{"compound": "hexagonal La2O3", "space_group": "P-3m1", "system": "interstitial H next to interstitial O, charge 0, spin 1/2, about Cs symmetry, nucleus: La with 7 O at 2.29 to 2.96 Å and 1 H at 2.81 Å, 4.1 Å from the atom with the most spin", "method": "DFT-HSE06", "remark": "this charge is never the stable one; the isotropic part lacks core polarization", "¹³⁹La isotropic hyperfine coupling constant [MHz]": 66.6, "anisotropic ¹³⁹La hyperfine coupling constant b (A∥ = a + 2b) [MHz]": 23.5}